DFT results

formula & case & theory & remark & frequency ν of the softer of the two O vibrations perpendicular to the diffusion path, host held fixed [cm-1] & frequency ν of the stiffer of the two O vibrations perpendicular to the diffusion path, host held fixed [cm-1] \\
\hline
TS geometry for migration of atomic oxygen into the RuAl(110) surface terminated by both Al and Ru & O overlayer of areal density 10.5 nm⁻² (8 atoms per cell), most weakly held atom between its optimal sites on the surface and no more than 2.15 Å beneath it, remainder left adsorbed & rev-vdW-DF2 & the saddle leads to a state with another adatom moved & 550 & 593 \\
the transition state for diffusion of O into the Si-terminated IrSi(011) surface & axes b < a < c, the most weakly bound atom of an adsorbed layer of 5.1 O atoms/nm² (4 per cell), with the others left on the surface, between its most stable site on the surface and that up to 2.15 Å deep & rev-vdW-DF2 & the layer reconstructs the surface, and other reconstructions may be lower; a whole plane shifted sideways, so it may depend on the slab's size; rough, as the saddle is mainly a motion of other atoms; the saddle leads to a state with another adatom moved & 367 & 381 \\